Within DFT (r2SCAN), the (110) surface of tetragonal CoFe₂Pd (space group P4/mmm) (t_film = 7.8 Å) (remark: doubtful: it includes the strain energy of another functional's geometry) is found to have a surface energy per unit area of 2.21 J m⁻².
Within DFT (r2SCAN), the (110) surface of tetragonal PbS₂Sn (space group P4/mmm) (t_film = 14.6 Å) (remark: doubtful: it includes the strain energy of another functional's geometry) is found to have a surface energy per unit area of 0.23 J m⁻².
Within optB88-vdW, the (010) surface of rhombohedral GeSeSnTe (space group R3m) (t_film = 6.3 Å) (remark: doubtful: it includes the strain energy of another functional's geometry) is found to have a surface energy per unit area of 0.51 J m⁻².
Within DFT (PBE), the (010) surface of C54 titanium disilicide (t_film = 10.3 Å) is found to have a surface energy per unit area of 1.89 J m⁻².
The (100) surface of Ga2AlAs3 (space group Imm2) (8.1 Å film) was studied in rSCAN (remark: doubtful: it includes the strain energy of another functional's geometry), where its surface energy per unit area equals 0.75 J m⁻².
Within DFT (PBE), the (010) surface of TaNbAsP (space group Imm2) (5.1 Å film) (remark: doubtful: it includes the strain energy of another functional's geometry) is found to have a surface energy per unit area of 2.57 J m⁻².
The (001) surface of cubic rhenium ditelluride (space group Pa3̄) (t_film = 6.5 Å) was studied in DFT (PBE), where its surface energy per unit area equals 0.18 J m⁻².
Within DFT (PBE), the (010) surface of orthorhombic Ni₂Pd₄Si₃ (space group Amm2) (t_film = 15.9 Å) (remark: doubtful: it includes the strain energy of another functional's geometry) is found to have a surface energy per unit area of 1.84 J m⁻².
Within DFT (PBE), the (010) surface of orthorhombic titanium monosilicide (space group Cmmm) (t_film = 6.2 Å) (remark: doubtful: it includes the strain energy of another functional's geometry) is found to have a surface energy per unit area of 1.08 J m⁻².
The (001) surface of orthorhombic zirconium disilicide (space group Fddd) (t_film = 11.2 Å) was studied in DFT (LDA) (remark: doubtful: it includes the strain energy of another functional's geometry), where its surface energy per unit area equals 1.95 J m⁻².
Within revPBE, the (100) surface of tetragonal CuNaSe (space group P4/nmm) (t_film = 8.1 Å) (remark: doubtful: it includes the strain energy of another functional's geometry) is found to have a surface energy per unit area of 0.26 J m⁻².
The (001) surface of anatase hafnium dioxide (t_film = 7.9 Å) was studied in PW91 (remark: doubtful: it includes the strain energy of another functional's geometry), where its surface energy per unit area equals 1.27 J m⁻².
Within MACE-MPA-0 (machine-learned potential), the (100) surface of orthorhombic ordered Ge₀.₅Si₀.₅O₂ (space group Cmmm) (t_film = 12.3 Å) is found to have a surface energy per unit area of 1.09 J m⁻².
The (112̄0) surface of rhombohedral As₂K₄Zn (space group R3̄m) (t_film = 14.2 Å) was studied in DFT (PBEsol), where its surface energy per unit area equals 0.31 J m⁻².
Within r2SCAN+rVV10, the (010) surface of ScVB2 (space group P21/m) (9.2 Å film) (remark: doubtful: it includes the strain energy of another functional's geometry) is found to have a surface energy per unit area of 2.86 J m⁻².
The (001) surface of cubic strontium disilicide (t_film = 6.6 Å) was studied in DFT (PBE), where its surface energy per unit area equals 0.82 J m⁻².
Within RPBE, the (010) surface of CoCuGaAs (space group Pmn21) (17.3 Å film) (remark: doubtful: it includes the strain energy of another functional's geometry) is found to have a surface energy per unit area of 1.45 J m⁻².
Within DFT (PBEsol), the (100) surface of orthorhombic ordered PtGe₀.₅Si₀.₅ (space group Pmn2₁) (t_film = 7.3 Å) (remark: doubtful: it includes the strain energy of another functional's geometry) is found to have a surface energy per unit area of 1.50 J m⁻².
The (100) surface of tetragonal zirconium silicon telluride (space group P4/nmm) (t_film = 3.7 Å) was studied in DFT (PBEsol), where its surface energy per unit area equals 1.15 J m⁻².
Within PBE+D3(BJ), the (001) surface of orthorhombic Mg₂O₃Zn (space group Immm) (t_film = 9.1 Å) (remark: doubtful: it includes the strain energy of another functional's geometry) is found to have a surface energy per unit area of 2.48 J m⁻².
Within SevenNet-l3i5 (machine-learned potential), the (0001) surface of corundum-type dititanium trioxide (space group R3̄c) (t_film = 6.9 Å) is found to have a surface energy per unit area of 1.25 J m⁻².
The (100) surface of tetragonal Al₄CuZn (space group I422) (t_film = 6.1 Å) was studied in PBE+D3(BJ) (remark: doubtful: it includes the strain energy of another functional's geometry), where its surface energy per unit area equals 1.36 J m⁻².
Within PW91, the (112̄0) surface of rhombohedral ordered Cd₀.₅Zn₀.₅Te (space group R3m) (t_film = 4.5 Å) (remark: doubtful: it includes the strain energy of another functional's geometry) is found to have a surface energy per unit area of 0.16 J m⁻².
The (001) surface of rock-salt ScN (space group Fm-3m) (9.0 Å film) was studied in DFT (r2SCAN) (remark: doubtful: it includes the strain energy of another functional's geometry), where its surface energy per unit area equals 1.38 J m⁻².
The (110) surface of H4NBr (space group P-43m) (11.2 Å film) was studied in DFT (PBEsol), where its surface energy per unit area equals 0.19 J m⁻².
Within DFT (PBEsol), the (010) surface of AlGa3As4 (space group Cm) (4.0 Å film) (remark: doubtful: it includes the strain energy of another functional's geometry) is found to have a surface energy per unit area of 0.60 J m⁻².
Within DFT (r2SCAN), the (101̄0) surface of trigonal ordered Hf₀.₅Ti₀.₅N (space group P3̄m1) (t_film = 7.9 Å) (remark: doubtful: it includes the strain energy of another functional's geometry) is found to have a surface energy per unit area of 1.85 J m⁻².
The (112̄0) surface of gamma-molybdenum monocarbide (t_film = 8.7 Å) was studied in MACE-MPA-0 (machine-learned potential), where its surface energy per unit area equals 3.20 J m⁻².
The (001) surface of monoclinic LuO₃Sc (space group C2/m) (t_film = 5.9 Å) was studied in LAK (remark: doubtful: it includes the strain energy of another functional's geometry), where its surface energy per unit area equals 1.14 J m⁻².
Within BLYP, the (11-20) surface of MgZn4SSe4 (space group R3m) (8.1 Å film) (remark: doubtful: it includes the strain energy of another functional's geometry) is found to have a surface energy per unit area of 0.31 J m⁻².
Within DFT (PBEsol), the (110) surface of LiH (space group Fm-3m) (12.6 Å film) is found to have a surface energy per unit area of 0.81 J m⁻².
Within DFT (LDA), the (001) surface of rock-salt zirconium(III) nitride (t_film = 13.8 Å) (remark: doubtful: it includes the strain energy of another functional's geometry) is found to have a surface energy per unit area of 1.81 J m⁻².